PBEsol (partly with r2SCAN force constants) + T-matrix and Boltzmann transport run on beta-Ga2O3 (C2/m), manganese incorporated on the gallium sublattice (MnGa), octahedral Ga site, neutral, 4 unpaired electrons, 1e20 defects/cm³ (remark: the same calculation in r2SCAN missed its lab check; leaves out scattering by the defect's spin or reorientation) finished: mean phonon-defect scattering rate from the force-constant change alone (1.5 THz) = 1.5 ns⁻¹, mean phonon-defect scattering rate from the force-constant change alone (2 THz) = 5.4 ns⁻¹, mean phonon-defect scattering rate from the force-constant change alone (3 THz) = 12 ns⁻¹, mean phonon-defect scattering rate from the force-constant change alone (4 THz) = 16 ns⁻¹, mean phonon-defect scattering rate from the force-constant change alone (6 THz) = 16 ns⁻¹
PBEsol (partly with r2SCAN force constants) + T-matrix and Boltzmann transport run on 4H-SiC (P63mc), molybdenum incorporated on the silicon sublattice (MoSi), 4H polytype, quasi-cubic (k) Si site, charge +1, 1 unpaired electron, no free-carrier scattering, 1e20 defects/cm³ (remark: the same calculation in r2SCAN missed its lab check on dopants that give free carriers; the defect's scattering is probably a little low; leaves out scattering by the defect's spin or reorientation; rough, as its electronic state depends on the k-points; the force constants are rough; sensitive to a small gap between the defect's levels) finished: mean phonon-defect scattering rate from the force-constant change alone (2 THz) = 0.33 ns⁻¹, mean phonon-defect scattering rate from the force-constant change alone (3 THz) = 1.8 ns⁻¹, mean phonon-defect scattering rate from the force-constant change alone (4 THz) = 7.0 ns⁻¹, mean phonon-defect scattering rate from the force-constant change alone (6 THz) = 120 ns⁻¹, mean phonon-defect scattering rate from the force-constant change alone (8 THz) = 100 ns⁻¹, mean phonon-defect scattering rate from the force-constant change alone (12 THz) = 55 ns⁻¹
PBEsol (partly with r2SCAN force constants) + T-matrix and Boltzmann transport run on GaInZnO4 (R3m), boron incorporated on the gallium sublattice (BGa), ordered model, charge +2, B relaxed off the site, no free-carrier scattering, 1e20 defects/cm³ (remark: the same calculation in r2SCAN missed its lab check on dopants that give free carriers; the defect's scattering is probably a little low; the real, disordered material conducts heat much less well) finished: mean phonon-defect scattering rate from the force-constant change alone (0.5 THz) = 0.086 ns⁻¹
HSE06 (partly with r2SCAN force constants) + T-matrix and Boltzmann transport run on bixbyite In2O3 (Ia-3), iridium incorporated on the indium sublattice (IrIn), S6-symmetric In site, charge +1, 1 unpaired electron, no free-carrier scattering, 1e20 defects/cm³ (remark: the same calculation in r2SCAN missed its lab check on dopants that give free carriers; the defect's scattering is probably a little low; leaves out scattering by the defect's spin or reorientation) finished: mean phonon-defect scattering rate from the force-constant change alone (0.5 THz) = 0.0087 ns⁻¹, mean phonon-defect scattering rate from the force-constant change alone (1 THz) = 0.13 ns⁻¹, mean phonon-defect scattering rate from the force-constant change alone (1.5 THz) = 0.65 ns⁻¹, mean phonon-defect scattering rate from the force-constant change alone (2 THz) = 2.2 ns⁻¹, mean phonon-defect scattering rate from the force-constant change alone (3 THz) = 18 ns⁻¹, mean phonon-defect scattering rate from the force-constant change alone (4 THz) = 35 ns⁻¹
PBEsol (partly with r2SCAN force constants) + T-matrix and Boltzmann transport run on beta-Si3N4 (P63/m), Se on N's site, 2c (on the threefold axis) N site, charge -1, no free-carrier scattering, 1e20 defects/cm³ (remark: the same calculation in r2SCAN missed its lab check on dopants that give free carriers; the defect's scattering is probably a little low; this method makes the pure crystal's conductivity far too high) finished: mean phonon-defect scattering rate from the force-constant change alone (2 THz) = 0.94 ns⁻¹, mean phonon-defect scattering rate from the force-constant change alone (3 THz) = 9.7 ns⁻¹, mean phonon-defect scattering rate from the force-constant change alone (4 THz) = 13 ns⁻¹, mean phonon-defect scattering rate from the force-constant change alone (6 THz) = 160 ns⁻¹, mean phonon-defect scattering rate from the force-constant change alone (8 THz) = 150 ns⁻¹, mean phonon-defect scattering rate from the force-constant change alone (12 THz) = 150 ns⁻¹
r2SCAN + T-matrix and Boltzmann transport run on zinc blende BN, aluminum in an interstitial position (Al_i), charge +1, no free-carrier scattering, 1e20 defects/cm³ (remark: this method missed its lab check on dopants that give free carriers; the defect's scattering is probably a little low) finished: mean phonon-defect scattering rate from the force-constant change alone (3 THz) = 4.4 ns⁻¹, mean phonon-defect scattering rate from the force-constant change alone (4 THz) = 24 ns⁻¹, mean phonon-defect scattering rate from the force-constant change alone (6 THz) = 480 ns⁻¹, mean phonon-defect scattering rate from the force-constant change alone (8 THz) = 290 ns⁻¹, mean phonon-defect scattering rate from the force-constant change alone (12 THz) = 160 ns⁻¹, mean phonon-defect scattering rate from the force-constant change alone (16 THz) = 210 ns⁻¹